{"compound": "reaction Ge2H4(g) → 2 GeH2(g)", "system": "parent molecule: digermene", "method": "ωB97M-V//ωB97X-D3(BJ)", "remark": "not checked against measurements; unsure, as CCSD(T) disagrees", "bond dissociation energy at 0 K [eV]": 1.53}